Relaxed structures from a DFT study of the aqueous equilibrium [Ce(H2O)8]³⁺ + C4H4O5²⁻ ⇌ [Ce(C4H4O5)(H2O)6]⁺ + 2 H2O; ligand, in any protonation state: L-malate

They can include metastable forms and fragments. Learned potentials proposed many of the starting structures.

A dissolved species with 12 outer waters (4 C, 1 Ce, 44 H and 25 O atoms, charge +1, doublet), relaxed in B3LYP-D4 in a continuum of water:
74
pbc="F F F"
Ce -0.616 0.769 0.18
O 1.149 -0.062 5.096
C 0.564 -1.264 4.612
C -0.952 -1.113 4.498
C -1.427 -0.136 3.431
O -2.593 0.327 3.499
O -0.612 0.137 2.493
C 1.25 -1.707 3.308
O 2.277 -1.061 2.955
O 0.769 -2.699 2.697
H 0.761 -2.08 5.333
H -1.365 -0.814 5.473
H -1.4 -2.091 4.259
O -2.762 1.78 1.232
O -0.914 -0.761 -3.47
O 0.047 3.113 0.795
O 0.014 -1.782 0.218
O 0.84 0.729 -1.973
O -1.79 2.284 -1.712
O 1.786 0.817 0.983
H 1.925 0.098 4.525
H -3.536 1.578 0.664
H -2.856 1.282 2.091
H -0.456 -1.639 -3.487
H -1.238 -0.604 -4.369
H 0.907 3.468 0.459
H -0.645 3.806 0.726
H 0.33 -2.089 1.1
H 0.802 -1.825 -0.378
H 1.138 1.609 -2.314
H 0.26 0.327 -2.662
H -2.756 2.185 -1.557
H -1.626 1.803 -2.539
H 2.605 0.817 0.434
H 1.957 0.18 1.711
O -2.412 -0.594 -1.175
H -2.737 -1.5 -0.933
H -1.988 -0.689 -2.062
O 3.745 -2 0.766
H 3.452 -2.938 0.751
H 3.24 -1.636 1.533
O -0.622 4.688 -2.368
H -1.161 3.904 -2.11
H -1.065 5.057 -3.147
O 2.147 -1.672 -1.503
H 2.794 -1.707 -0.761
H 1.935 -0.726 -1.662
O 2.49 3.854 -0.187
H 3.086 3.159 0.131
H 2.322 3.63 -1.133
O -2.319 4.51 0.913
H -2.615 3.585 1.076
H -2.698 4.744 0.052
O -3.339 -3.082 -0.603
H -3.989 -3.365 -1.264
H -2.524 -3.611 -0.793
O 1.631 3.226 -2.716
H 2.116 3.407 -3.535
H 0.837 3.823 -2.72
O 0.474 -3.096 -3.139
H 0.908 -3.539 -3.884
H 1.199 -2.703 -2.598
O 2.264 -4.37 1.074
H 1.725 -3.788 1.662
H 1.695 -4.526 0.304
O 4.215 0.671 -0.291
H 4.322 -0.276 -0.074
H 4.191 0.701 -1.259
O -0.86 -4.189 -0.901
H -0.567 -3.402 -0.388
H -0.474 -4.01 -1.785
O -4.292 1.337 -1.003
H -3.798 0.498 -1.172
H -5.167 1.242 -1.407

A dissolved species with 12 outer waters (4 C, 1 Ce, 44 H and 25 O atoms, charge +1, doublet), relaxed in B3LYP-D4 in a continuum of water:
74
pbc="F F F"
Ce 0.106 0.42 -0.769
O 0.865 -1.029 4.079
C -0.269 -1.752 3.611
C -1.499 -0.851 3.538
C -1.519 0.132 2.377
O -2.569 0.79 2.166
O -0.465 0.243 1.67
C 0.04 -2.445 2.276
O 1.239 -2.436 1.875
O -0.923 -2.997 1.68
H -0.493 -2.568 4.323
H -1.58 -0.276 4.475
H -2.411 -1.463 3.479
O -2.008 1.791 -0.28
O -0.445 -0.698 -3.055
O 0.99 2.726 0.068
O 1.171 -1.975 -0.934
O 2.277 0.699 -2.355
O -0.327 2.184 -2.629
O 2.284 0.11 0.801
H 1.622 -1.326 3.542
H -2.787 1.673 -0.865
H -2.311 1.513 0.623
H -0.688 -1.643 -2.957
H -1.237 -0.25 -3.431
H 1.033 2.749 1.056
H 0.435 3.483 -0.235
H 1.14 -2.297 -0.009
H 2.129 -1.888 -1.116
H 2.661 1.596 -2.185
H 2.01 0.695 -3.287
H -0.468 3.086 -2.263
H -1.148 1.94 -3.11
H 3.003 -0.267 0.257
H 1.986 -0.643 1.348
O -1.748 -1.431 -0.437
H -1.487 -1.981 0.338
H -1.725 -2.066 -1.19
O 3.827 -1.18 -1.221
H 4.672 -1.479 -1.586
H 3.475 -0.491 -1.832
O -4.308 1.124 -1.744
H -4.453 0.457 -1.021
H -5.085 1.702 -1.747
O -0.423 -4.813 -0.338
H 0.541 -4.941 -0.222
H -0.636 -4.171 0.383
O 3.115 3.151 -1.536
H 2.452 3.04 -0.806
H 3.984 3.179 -1.108
O 1.25 -1.327 6.801
H 1.146 -1.196 5.829
H 1.746 -0.551 7.1
O 2.253 -4.765 0.65
H 2.958 -4.464 0.056
H 1.955 -3.95 1.114
O -0.291 4.643 -1.38
H 0.48 5.11 -1.793
H -0.971 5.311 -1.209
O 1.005 2.367 2.77
H 1.895 2.155 3.09
H 0.602 1.5 2.552
O -4.284 -0.667 0.297
H -3.42 -1.031 -0.015
H -4.008 -0.127 1.061
O -2.516 0.955 -3.791
H -2.921 1.087 -4.661
H -3.25 0.981 -3.131
O 2.046 5.545 -2.442
H 2.53 4.718 -2.203
H 2.052 5.57 -3.412
O -1.307 -3.302 -2.419
H -2.059 -3.76 -2.823
H -0.936 -3.927 -1.738
